Compound; Symmetry; Case; Theory; Mean transverse strain [%]
trigonal ordered Mg0.25Cd0.375Zn0.375O; P3m1; -1.2% [0001] uniaxial strain; GGA-PBEsol; 0.483
rhombohedral barium zirconium sulfide (BaZrS2); R-3m; +0.75% [1-100] uniaxial strain; GGA-PBE; -0.249
In8TeS3Se4; P3m1; -1% uniaxial strain along [1-100]; r²SCAN+D3(BJ); 0.273
rhombohedral HfNbCN; R3m; +3% [1-100] uniaxial strain; r²SCAN; -0.695
tetragonal zircon BiVO4; I41/amd; +2.4% uniaxial strain along [110]; GGA-PBE; -1.014
tetragonal ordered Ga0.5Al0.5Sb; P-4m2; +1% [110] uniaxial strain; GGA-PBE; -0.302
WO3; P4/nmm; +1% uniaxial strain along [110]; GGA-PBEsol; -0.176
rhombohedral ordered W0.5Mo0.5S2; R3m; -1.5% [1-100] uniaxial strain; PBE+D3(BJ); 0.323
trigonal Sn2CGe; P3m1; +2% [0001] uniaxial strain; GGA-PBE; -0.463
rhombohedral intermetallic Au5Bi; R32; -0.8% [1-100] uniaxial strain; GGA-PBE; 0.404
Mo2GaC MAX phase; -; -1.6% [1-100] uniaxial strain; GGA-PBEsol; 0.448
trigonal intermetallic MnNi4Co5; P3m1; +3% [1-100] uniaxial strain; GGA-PBEsol; -0.799
tetragonal intermetallic AuCuAl4; I422; +2% [001] uniaxial strain; GGA-PBEsol; -0.475
tetragonal ordered SnS0.2Te0.8; I4/mmm; +1.5% [001] uniaxial strain; GGA-PBE; -0.097
trigonal Cd6S3SeTe2; P3m1; -1.5% [11-20] uniaxial strain; GGA-PBEsol; 0.541
rhombohedral ordered ZnS0.6Se0.4; R3m; +2% [1-100] uniaxial strain; GGA-PBE; -0.556